Computed values

According to r2SCAN, AlTa₃N₄ (Pm-3m, no. 221) has an epitaxial strain on diamond(001) (best symmetry-preserving lattice match) of 15.6 %, a minimum matching area A_min on diamond(001) for a misfit tolerance of 2% of 133 Å², a misfit strain for the best simple symmetry-preserving match to diamond(001) of 15.6 % and a lattice-mismatch strain for the best simple fit to a diamond(001) substrate of 15.6 %.